| compound | space group | functional | average DOS within approximately ±0.4 eV of the Fermi level [states/eV per atom] |
|---|---|---|---|
| Hf2N5Ti2Zr | C2/m | DFT-PBE | 0.389 |